First-principles data

Calculations on La23NbAl72 (P-6m2) (no spin) with r²SCAN yield a ρ of 4.10 g/cm3, an E_coh per atom of 4.16 eV atom⁻¹ and a density of states at the Fermi energy of 0.358 per eV per atom. Calculations on SrZnSe2 (I-42d, #122) with G0W0 with spin-orbit coupling yield a calculated bandgap energy of 2.66 eV. Calculations on the (0 1 1) face of BaMoSiO6 (Fddd, #70) with r²SCAN (remark: perhaps lowered by a distortion) yield an E_surf of 0.60 J/m2. In the lab, ZnMoO4 (P-1) shows a formation enthalpy of -1139.7 kJ/mol. Calculations on beta-ZnMoO4 with HSE yield a heat of formation of -1.79 eV atom⁻¹.